DFT results

crystal	symmetry	case	method	remark	result
AuSb4Te7	P-3m1	-	r2SCAN+rVV10	-	field gradient Vzz (Au) 2.39 ×10²¹ V/m²; field gradient's asymmetry (Au) 0.00; quadrupole coupling size (Au) 31.6 MHz; highest NQR line (Au) 15.8 MHz
Zn2AlO2N	Cmc21	S-on-N substitution, in equilibrium with the phases into which the crystal would decompose	r2SCAN with HSE06 band edges	further charges may be stable	formation energy with Fermi level in mid gap 1.61 eV
CoPtGa2	P4/mmm	-	r2SCAN + SOC	-	orbital moments (spins along c, Co) 0.023 μB; orbital moments (spins along c, Pt) 0.010 μB; orbital moments (spins along c, Ga) -0.003 μB; orbital moments (spins along a, Ga) -0.003 μB
LiTl2HgCl5	Cmc21	-	r2SCAN+rVV10	-	field gradient's asymmetry (Li) 0.37; field gradient Vzz (Hg) -13.5 ×10²¹ V/m²; field gradient's asymmetry (Hg) 0.70
Co3Ni12Pt	P4/mmm	-	r2SCAN + SOC	-	orbital moments (spins along c, Pt) 0.105 μB; orbital moments (spins along a, Pt) 0.107 μB
corundum (Al2O3)	-	Ru-on-Al substitution, in the growth that favours it most	r2SCAN with HSE06 band edges	further charges may be stable	formation energy with Fermi level at valence band top (charge +1) -1.52 eV; formation energy with Fermi level at valence band top (charge 0) 1.55 eV
GaAsO4 (0001) on top of trigonal Pr2O3 (0001)	-	-	r2SCAN+rVV10	-	interface dipole 0.97 eV
IrPt5	C2/m	-	r2SCAN	-	field gradient Vzz (Ir) -1.98 ×10²¹ V/m²; field gradient's asymmetry (Ir) 0.38; quadrupole coupling size (Ir) 39.2 MHz; highest NQR line (Ir) 20.0 MHz
Li3SrFeN3	R-3	-	r2SCAN + SOC	-	orbital moments (spins along c, N) 0.006 μB; orbital moments (spins along a, Fe) 0.018 μB
Co(CO3)(O2)	P1	-	r2SCAN+U+rVV10	-	hole mass within layers 2.6 m_e; hole density of states mass 7.0 m_e; effective density of valence states at 300 K 4.7e+20 per cm³; distance to the next valence band of its spin 0.40 eV; distance to the valence top of the other spin 0.26 eV
1L-PbI2/1L-MoO3	-	-	r2SCAN+rVV10	unreliable, as it has next to no gap	spacing 3.04 Å; interface dipole -0.358 eV
BaZnO2 (01-12)/PbS (100) heterojunction	-	-	r2SCAN+rVV10 with HSE06 band edges	this method missed its lab check	conduction offset (film less substrate) 1.91 eV
ordered CdTe0.75S0.25	Pmm2	-	r2SCAN+rVV10	-	rms displacement along one axis at 298 K (Cd) 0.157 Å; rms displacement along one axis at 298 K (Te) 0.138 Å; rms displacement along one axis at 298 K (S) 0.130 Å
8H-SiC	P63mc	-	r2SCAN	-	largest Pockels coefficient 0.39 pm/V; largest n3r 6.84 pm/V; largest n3r over the permittivity along the field 0.68 pm/V
FeAuSb6	C2/m	197Au Mössbauer spectrum	r2SCAN+rVV10	-	quadrupole splitting (Au) 0.30 mm/s; field gradient Vzz (Au) 2.77 ×10²¹ V/m²; field gradient's asymmetry (Au) 0.16
Ca2CdAs2	Cmc21	-	r2SCAN + SOC	-	undoped conductivity over relaxation time (a, 600 K) 1.1e-05 ×10¹⁸ per Ω m s; undoped conductivity over relaxation time (b, 600 K) 5.7e-06 ×10¹⁸ per Ω m s; undoped conductivity over relaxation time (c, 600 K) 5.4e-06 ×10¹⁸ per Ω m s
Cmcm ZrSi2(010) on Fm-3m BaTe(100)	-	-	r2SCAN+rVV10	-	interface dipole 1.19 eV
Sc5Ir4Si10	P4/mbm	-	r2SCAN	-	field gradient Vzz (Ir) -9.60 ×10²¹ V/m²; field gradient's asymmetry (Ir) 0.28; quadrupole coupling size (Ir) 189 MHz; highest NQR line (Ir) 96.0 MHz
GdPt2In	P63/mmc	-	r2SCAN	-	field gradient Vzz (Pt) -11.5 ×10²¹ V/m²; field gradient's asymmetry (Pt) 0.00
M-type GdTaO4	-	-	r2SCAN + SOC	-	orbital moments (spins along b, Gd) 0.015 μB; orbital moments (spins along [0.65 0 1], Gd) 0.014 μB
Pb2HgS3	C2/m	-	r2SCAN+rVV10	-	field gradient's asymmetry (Pb) 0.23; field gradient Vzz (Hg) -43.2 ×10²¹ V/m²; field gradient's asymmetry (Hg) 0.40; quadrupole coupling size (Hg) 405 MHz; highest NQR line (Hg) 208 MHz
RhIrTe4	P2/m	Mössbauer hyperfine parameters of 193Ir	r2SCAN+rVV10	-	quadrupole splitting (Ir) 0.83 mm/s; field gradient Vzz (Ir) 5.38 ×10²¹ V/m²; field gradient's asymmetry (Ir) 0.15
CoSe	Pmmn	-	r2SCAN + SOC	-	orbital moments (spins along [1 −0.26 0], Co) 0.102 μB; orbital moments (spins along [0.29 1 0], Co) 0.080 μB
R-3m Bi2Te2S(0001) on Cmcm DyCl3(010)	-	-	r2SCAN+rVV10 with HSE06 band edges	4f levels left out; this method missed its lab check	conduction offset (film less substrate) -1.63 eV
fergusonite TbTaO4	-	Ta self-interstitial, in the growth that favours it most	r2SCAN with HSE06 band edges	further charges may be stable	formation energy with Fermi level in mid gap 1.41 eV
Y3O4Br	Cmcm	-	r2SCAN	-	hole polaron mass 8.9 m_e
TaRuSb	F-43m	Sb vacancy	DD-RSH-CAM	-	transition level below conduction band (-2/-3) 0.09 eV
Y3AuAl3	C2/m	-	r2SCAN	-	field gradient Vzz (Au) 18.8 ×10²¹ V/m²; field gradient's asymmetry (Au) 0.09; quadrupole coupling size (Au) 248 MHz; highest NQR line (Au) 124 MHz
La4PtSn	P21/m	-	r2SCAN	-	field gradient Vzz (Pt) 22.8 ×10²¹ V/m²; field gradient's asymmetry (Pt) 0.26; field gradient's asymmetry (Sn) 0.64
IrPtGa2	P4/mmm	Mössbauer hyperfine parameters of 193Ir	r2SCAN	-	quadrupole splitting (Ir) 1.79 mm/s; field gradient Vzz (Ir) 11.6 ×10²¹ V/m²; field gradient's asymmetry (Ir) 0.00
Ag4Bi2O5	Pnna	-	r2SCAN + SOC	-	undoped carriers of each sign (900 K) 4.2e+15 per cm³
Ba2CaSi4B2O14	I-42m	-	r2SCAN	-	rms displacement at 298 K (Ba, c) 0.094 Å; rms displacement at 298 K (Ba, perpendicular to c) 0.089 Å; rms displacement at 298 K (Ca, c) 0.077 Å; rms displacement at 298 K (Ca, perpendicular to c) 0.084 Å; rms displacement at 298 K (Si, c) 0.074 Å; rms displacement at 298 K (Si, perpendicular to c) 0.068 Å